Formula & Space group & System & experimental value & Method & Remark & Result \\
\hline
CoNi₂Pd & R-3m & - & - & PET-OMat-S (machine-learned potential) & - & GH 83.98 GPa; isotropic Young's modulus in the Voigt–Reuss–Hill (VRH) scheme 219.2 GPa; C11 328.7 GPa; C12 132.3 GPa; C13 105.5 GPa; C33 343.3 GPa \\
modderite (cobalt monoarsenide) & - & - & formation enthalpy = -0.21 eV/atom (298.15 K) & PET-OMat-S (machine-learned potential) & - & E_form -0.29 eV per atom \\
AlPS₃Se & P1 & +0.8% biaxial strain in the (001) plane & - & DFT-r2SCAN & without LO-TO splitting & ω_max(Γ) 539 cm⁻¹ \\
δ-Al₃Ni₂ & - & +1.5% shear strain between [0001] and [11-20] & - & DFT-r2SCAN & without LO-TO splitting & ω_max(Γ) 389 cm⁻¹ \\